Calculated properties

## an isolated pair of neutral Br and Au atoms, lowest electronic state found, head-on collision, by centre-of-mass energy
scalar-relativistic Hartree-Fock results
remark: not checked against measurements
closest-approach distance at 1 eV: 1.947 Å
closest-approach distance at 3 eV: 1.848 Å
closest-approach distance at 10 eV: 1.664 Å
closest-approach distance at 30 eV: 1.444 Å
closest-approach distance at 100 eV: 1.179 Å
closest-approach distance at 300 eV: 0.944 Å